Calculated properties

* Ga4Ge4Te3S (Pm, no. 6): DFT-LDA (remark: doubtful: it includes the strain energy of another functional's geometry) energy of mixing from GaGeTe and GaGeS in the R-3m structure 7.521 meV/atom